Computed values

| crystal | symmetry | system | method | remark | result |
|---|---|---|---|---|---|
| PdNiCaAs$_{2}$ | I$\bar{4}$m2 | - | HSE06 | - | calculated energy band gap 0.0 eV |
| VK$_{2}$RbF$_{6}$ | P2$_{1}$/c | - | r²SCAN+U shifted to the HSE06 gap | - | E$_{onset}$ (direct absorption, α = 1/μm) 7.47 eV; calculated absorption onset energy minus bandgap 3.72 eV; E$_{onset}$ (direct absorption, α = 10/μm) 7.62 eV; direct absorption coefficient at 589 nm 0.00 per μm; ideal PCE at 0.5 μm absorber thickness (direct transitions only) 0.0 % |
| Ca3InN3 | Cmcm | - | r²SCAN | - | bulk/shear modulus ratio 1.68; longitudinal elastic wave velocity (v$_{l}$) 6.05 km/s; transverse sound velocity 3.48 km/s; mean sound velocity v$_{m}$ 3.87 km/s; Debye temperature (Θ$_{D}$) 447 K; κ$_{min}$ 1.1 W/m-K |
| Ag$_{6}$Ca$_{2}$P$_{5}$ | I4/mmm | - | r²SCAN | - | nearest-neighbour spacing d(P–P) 2.20 Å; distance between the nearest silver and phosphorus atoms 2.62 Å; distance between the nearest calcium and phosphorus atoms 3.15 Å |
| Ir$_{2}$Sr$_{3}$Sb$_{3}$ | Cmcm | - | r²SCAN+rVV10 | - | D(E$_{F}$) with spin-orbit interaction 0.55 per eV per atom |
| NbVMoRu | P4mm | - | r²SCAN | - | absolute value of the nuclear quadrupole coupling constant of vanadium 0.968 MHz; highest V NQR frequency 0.207 MHz; V$_{zz}$(Mo) 6.08 ×10²¹ V/m²; quadrupole asymmetry parameter for molybdenum 0.00; absolute value of the nuclear quadrupole coupling constant of molybdenum 3.23 MHz; highest Mo NQR frequency 0.970 MHz |
| Cd$_{2}$Rh$_{5}$La$_{15}$ | R3m | - | r²SCAN | - | number of electrons in occupied 4d states per Cd atom 9.9; DOS-weighted average of E − E$_{F}$ over occupied Cd 4d states -8.73 eV |
| Rb2Li2PuTe4 | C2/m | - | r²SCAN+rVV10 | - | magnitude of the Pu spin magnetic moment with spin-orbit coupling 4.31 μ_B |
| Bi$_{2}$Cd | I4/mmm | - | r²SCAN+rVV10 | elastically unstable | mass density 9.41 g cm⁻³ |
| Au$_{2}$IrSr$_{6}$ | Pnnm | iridium-193 Mössbauer spectra | r²SCAN | - | isomer shift (IS) at the Ir site relative to Ir metal 2.88 mm/s |
| SnTlPS$_{4}$ | Pna2$_{1}$ | - | r²SCAN+rVV10 | - | ⟨q$_{Bader}$⟩(Tl) 0.68 e; ⟨q$_{Bader}$⟩(Sn) 1.14 e; ⟨q$_{Bader}$⟩(P) 1.57 e; ⟨q$_{Bader}$⟩(S) -0.85 e |
| Al$_{5}$CoTa | P4/mmm | - | r²SCAN | - | real part ε$_{1}$ of the complex permittivity for 633 nm light 0.99; ε$_{2}$ at 633 nm 18 |